DFT results

Compound; Space group; Functional; Remark; Electron effective mass m* [mₑ]
CaMg5N4; C2; r²SCAN+D4; -; 0.21
In₃PSe₂Te₂Zn; P1; r2SCAN; -; 0.12
Al2BN2P; Imm2; EV93; -; 0.35
strontium aluminum tin hydride SrAlSnH; P3m1; PBEsol; -; 0.22
AuLiCuPSe4; I-4; HSEsol; -; 0.16
Mg2Zn3Se4Te; Imm2; r2SCAN; -; 0.16
H₂Sr₂Te; I4/mmm; LDA (VWN); -; 0.37
OSeY; Cmce; HSE06; doubtful; 0.39